First-principles data

O₂ molecule at an interstitial site in amorphous InGaZnO with an In:Ga:Zn ratio of 1:3:2, site beside a cavity, triplet O₂ when q = 0, no metal–O bond at either end by HISS (remark: a learned potential made the glass; not checked against measurements, and a related check on crystals missed; one site in one model) → (0/−2) level's depth below the conduction band minimum 0.96 eV, (0/−1) level's depth below the conduction band minimum 1.12 eV, (−1/−2) level's depth below the conduction band minimum 0.79 eV
removal of PF₃ from gaseous AuCl(PF₃) to leave AuCl by PBE0-D3(BJ)//ωB97X-D3(BJ) (remark: not checked against measurements) → bond strength (BDE, 0 K) 2.40 eV
4H-SiC, Si-site vacancy paired with a Se-for-Si substitution (V_Si–Se_Si), minimum-energy geometry along the jump path by HSE06 (remark: a rival form or path lies close; not checked against measurements) → relaxation volume in charge state -2 with the Fermi level at the valence band maximum 1.1 Å^3, V_rel (q = -2, EF = CBM) 0.3 Å^3
the gas-phase abstraction Ru(Me-amd)2(CO)2 + H → Ru(CH3NC(CH2)NCH3)(Me-amd)(CO)2 + H2, Me-amd: N,N'-dimethylacetamidinate by r2SCAN-D4//ωB97X-D3(BJ) (remark: the same calculation in ωB97M-V missed its lab check on transition metals' reaction enthalpies) → ΔH of reaction at 298 K -57.0 kJ mol⁻¹